crystal	space group	case	theory	remark	result
a-Ga-Zn-O (cation ratio Ga:Zn = 1:5)	-	Zn atom (bonded to 3 O; to 4 O without the defect; 2.71 Å from the defect) at interstitial H (charge +1; as a hydroxyl; nearest metals Zn at 2.5 Å, Zn at 2.6 Å, Zn at 2.6 Å, Zn at 2.7 Å and Zn at 2.7 Å)	r²SCAN	such values missed their lab check; a learned potential made the glass; includes a lasting rearrangement of the glass	electric quadrupole interaction constant C_Q(⁶⁷Zn) 49.3 MHz; electric field gradient asymmetry parameter 0.43
all-amorphous ZrO₂-on-Al₂O₃ stack	-	Al atom (bonded to 4 O at 1.71 to 1.72 Å; 2.2 Å from the defect's centre; 1.5 Å into the amorphous Al2O3 from the interface) at an O vacancy (charge +2; 2.0 Å into the amorphous Al2O3 from the interface) in a stack	PBEsol ΔSCF on HSE06 geometries	atoms' shifts narrowly missed their lab check; one small model of the interface; includes a wider rearrangement of the stack; the frozen core made Al's shifts 12% off in test molecules	change in the same atom's Al 2p binding energy on introducing the defect 0.21 eV; contribution of initial-state effects to the aluminum 2p XPS shift compared with the same atom without the defect 0.18 eV; final-state (screening) contribution to the Al 2p binding energy shift relative to the same atom in the defect-free structure 0.03 eV
the aqueous cleavage of the Mo-N bond of MoO2(OH)-NHMoO2OH (a cluster model of the oxidised surface of a nitride of Mo) by F⁻	-	3 further explicit waters, etchant at 1 mol/L, a path on which the metal first binds the new group	ωB97M-V/SMD//B3LYP-D4	this method missed its lab check; the metal has fewer neighbors than in many solids, so may react far more easily than its film; the metal may hold too few waters; ωB97M-V's barriers on metals are below measured ones; forms with a further bridge, which can be much lower, were left out	gas-phase electronic contribution to ΔG‡ at 25 °C 22.3 kJ mol⁻¹; continuum solvation contribution to the Gibbs energy of activation at 25 °C 10.1 kJ mol⁻¹; ZPE correction to the activation free energy at 25 °C -5.7 kJ mol⁻¹; thermal enthalpy part of the Gibbs energy barrier at 25 °C -1.8 kJ mol⁻¹; -TΔS term in the Gibbs free energy barrier at 25 °C 2.1 kJ mol⁻¹
monoclinic HfO2	P21/c	Sr on Hf's site, charge -1, spin 1/2, about C1 symmetry, nucleus: O with 1 O at 2.09 Å and 4 Hf at 2.18 to 2.43 Å, 2.09 Å from the atom with the most spin	r2SCAN on HSE06 geometries	this charge is never the stable one	nuclear quadrupole coupling constant of ¹⁷O -6.07 MHz; net spin within the atom's Voronoi cell 0.399 electrons
a-SiO₂ terminated by OH at an areal density of 4.1 nm⁻²	-	band of the antisymmetric C-H stretch of CH3 bonded to N (the lower in wavenumber of 2 such; 2 modes per cell) at the reacting site before the step O-H* + (O)2Hf(C5H5)(NMe2)* → (O)3Hf(C5H5)* + HNMe2 (earlier: HfCp(NMe2)3 binds at O-H and loses NMe2 as HNMe2, then the grafted group loses NMe2 as HNMe2 to another O-H), A_cell = 1.5 nm²	rev-vdW-DF2	not checked against measurements; one small patch, and a learned potential made the glass	infrared intensity per cell for polarization perpendicular to the surface 26 km/mol
hydroxylated monoclinic ZrO₂ (1̄11) facet with 4.5 μ-OH groups per nm²	-	C atom (bonded to H and 2 C; one of 3 alike) of intact adsorbed HfCp(NMe2)3, adsorbed at an areal density of 0.75/nm²	HSE06 ΔSCF on r2SCAN+rVV10 geometries	its lab check passed, but had no case like this; partly dissociated, with a bond stretched by over 18%; at best metastable, as a reacted form is lower; a bond of the surface opens	BE(C 1s) relative to E_vac of the surface prior to adsorption (single-line experimental calibration) 288.27 eV
gaseous MoO(NH2)(iPr-amd)	-	name: amido(N,N'-diisopropylacetamidinato)oxomolybdenum	ωB97M-V//ωB97X-D3(BJ)	not checked against measurements	electron affinity (adiabatic) 0.13 eV
Cu	#225	ordered alloy formed by replacing 1 out of every 16 Cu atoms with Y, neutral Cu₁₅Y cell of space group Im-3m, uniaxial tension along [110], other stress components relaxed	r²SCAN	-	ε_trans (⊥ load, ⊥ [001]) at ε_axial = +1% 0.1 %; ε_trans (⊥ load, ⊥ [001]) at ε_axial = +2.5% 0.4 %; ε_trans (⊥ load, ⊥ [001]) at ε_axial = +3.8% 0.7 %; ε_trans (⊥ load, ⊥ [001]) at ε_axial = +4.4% 0.8 %; ε_trans (⊥ load, ⊥ [001]) at ε_axial = +5% 1.0 %; ε_trans (⊥ load, ⊥ [001]) at ε_axial = +5.8% 1.2 %
abstraction Ti(CH₃)Cl₃(g) + Cl(g) → Ti(CH₂)Cl₃(g) + HCl(g)	-	-	ωB97M-V//ωB97X-D3(BJ)	this method missed its lab check on activation energies	activation enthalpy ΔH‡ at 298 K for the doublet pathway from isolated reactants 0.5 kJ mol⁻¹
a-Ga-Zn-O (cation ratio Ga:Zn = 1:1)	-	O atom (neighbours Ga at 1.83 Å (which has 4 O), Ga at 1.90 Å (4 O), Ga at 2.12 Å (4 O); 2.57 Å from the defect) at interstitial H (charge -1; as H on metal; nearest metals Ga at 1.5 Å, Zn at 2.1 Å, Ga at 2.7 Å, Zn at 2.9 Å and Ga at 3.1 Å)	LAK ΔSCF on r2SCAN geometries	not checked against measurements; a learned potential made the glass; usually not the lowest form at this charge; includes a lasting rearrangement of the glass; without the cell's charged background, about 0.2 eV higher per unit of positive charge	O 1s BE shift vs. mean O BE of the defect-free film 0.26 eV
(101̄0) surface of ruthenium carrying 1.1 F per nm² on the terrace	-	etch step *RuO2F + *F → RuO2F2(g) (the Ru is an adatom, and takes F from the terrace), A = 0.92 nm² per surface cell	r2SCAN+rVV10	not checked against measurements; a higher saddle may lie on the way; r2SCAN+rVV10's magnetism here may be an artefact; the initial surface has a lower form	Ea 1.20 eV; effective activation energy Ea,eff (largest uphill climb from any state to a later one, desorption included) 7.01 eV
near-interface oxygen interstitial in SiO₂/4H-SiC(112̄0)	-	bonded to 1 C + 1 Si at q = 0 and to 4 Si at q = -2, 4H-SiC, 7.4 Å from interface 2	HSE	one site in one model; this method missed its lab check	Hubbard U of the defect level, U_eff, with q = -1 as the middle charge state -1.82 eV
gaseous CrO2(OH)(OtBu)	-	name: (tert-butoxo)(hydroxo)dioxochromium	G0W0@ωB97X-D3(BJ)//ωB97X-D3(BJ)	not checked against measurements	binding energy of occupied level 13, counted from the highest, with levels of like energy grouped 14.5 eV; binding energy of occupied level 14, counted from the highest, with levels of like energy grouped 14.8 eV; binding energy of occupied level 15, counted from the highest, with levels of like energy grouped 15.8 eV; binding energy of occupied level 16, counted from the highest, with levels of like energy grouped 16.0 eV; binding energy of occupied level 17, counted from the highest, with levels of like energy grouped 16.6 eV; binding energy of occupied level 18, counted from the highest, with levels of like energy grouped 17.2 eV
gaseous Rh(O2CH)2	-	name: bis(formato)rhodium	binary-encounter-Bethe (BEB) theory on G0W0 levels//ωB97X-D3(BJ)	not checked against measurements	⟨σ_ion v⟩ for Maxwellian electrons at kT_e = 2 eV 3e-16 m³/s; ⟨σ_ion v⟩ for Maxwellian electrons at kT_e = 3 eV 2.6e-15 m³/s; ⟨σ_ion v⟩ for Maxwellian electrons at kT_e = 5 eV 1.8e-14 m³/s; ⟨σ_ion v⟩ for Maxwellian electrons at kT_e = 10 eV 9.8e-14 m³/s
cubic MgO	#225	N–N defect pair (N_O–N_O), charge +3, spin 1/2, about C2v symmetry, nucleus: O with 6 Mg at 2.08 to 2.20 Å, 3.03 Å from the atom with the most spin, mean of 4 alike	HSE	-	oxygen-17 hyperfine interaction tensor eigenvalue closest to zero -2.01 MHz; intermediate-magnitude principal value of the ¹⁷O hyperfine tensor -2.15 MHz; oxygen-17 hyperfine interaction tensor eigenvalue farthest from zero -6.80 MHz; core-polarization contribution to the ¹⁷O isotropic hyperfine coupling constant 0.96 MHz
4H-SiC	P63mc	interstitial Si, 4H polytype, charge +1, spin 1/2, about C1 symmetry, nucleus: Si with 4 C at 1.82 to 2.02 Å and 1 Si at 2.36 Å, with the most spin	HSE	this charge is never the stable one; probably depends on the cell's size; sensitive to the k-mesh; rough, as it's sensitive to the k-mesh; the isotropic part lacks core polarization	smallest-magnitude principal value of the ²⁹Si hyperfine tensor -21.3 MHz; ²⁹Si principal hyperfine coupling constant (intermediate in magnitude) -22.0 MHz; ²⁹Si A-tensor eigenvalue of greatest magnitude -39.4 MHz